Computed values

At the HSE06 level, hexagonal HgGa2S2 [P-6m2] shows a calculated band gap of 1.44 eV.
At the r2SCAN+rVV10 level, TaInAsSe [P3m1] shows a magnetic moment of 0.08 μB per atom.
According to r²SCAN, rhombohedral LiCuTiO3 [R3c] has an electronic permittivity by r2SCAN of 6.90.
At the r²SCAN level, a (31-2)-oriented surface of monoclinic Y4NbN5 [C2/m] shows a surface energy of 1.11 J/m².
According to r²SCAN, orthorhombic AlSnO2(BO3) [Cmc2_1] has a volume of 10.1 Å³ per atom.
At the TASK level, tetragonal CaBeBCN [P4/mbm] shows a calculated excess of the least direct gap over the band gap in TASK of 0.10 eV.
According to r2SCAN+rVV10, tetragonal NaZnAsS4 [I-4] has a density of 2.85 g/cm³, an energy above competing phases of 90 meV/atom and a cohesive energy of 3.20 eV/atom.
At the r²SCAN level, tetragonal Li3Mg4Ti2Nb3Ag6Sn2 [P4/mmm] shows a magnetic moment of 0.00 μB per atom.